First-principles data

r²SCAN gives Cu2LaO4 (space group No. 15) a K_0 of 158 GPa.

r²SCAN+U predicts that Co8GaO16P3F4 (space group No. 1) has a K_0 of 130 GPa.

r²SCAN+D4 gives LiH2SeI (space group No. 51) a K_0 of 14 GPa.

r²SCAN+rVV10 predicts that In16BiAs15 (space group I-43m) has a K_0 of 58 GPa.

r²SCAN+rVV10 predicts that Cu2GeSeS2 (space group Cc) has a K_0 of 81 GPa.

r²SCAN+rVV10 predicts that HgNa2SiTe4 (space group No. 121) has a K_0 of 26 GPa.

r²SCAN predicts that SnHf3O8 (space group No. 1) has a K_0 of 215 GPa.

r²SCAN gives Cs2NaSmF6 (space group Fm-3m) a K_0 of 37 GPa.